DFT results

Formula, Symmetry, Case, Theory, Result
In₂GaAlP₄, "I4̄, #82", +1% biaxial strain in the (100) plane, DFT (PBEsol), c-axis length 11.38 Å; ρ 4.089 g cm⁻³; average distance from each atom to its closest neighbor 2.416 Å; shortest Ga nearest-neighbour distance 2.371 Å; first-shell Ga bond distance (max.) 2.372 Å; ε_zz (z normal to the (100) plane) -1.045 %
Sn₂SeTe, "R3̄m, #166", +2.25% shear strain between [1-100] and [0001], PET-OMat-S (machine-learned potential), E_strain 1.850 meV/atom; shearing stress 0.889 GPa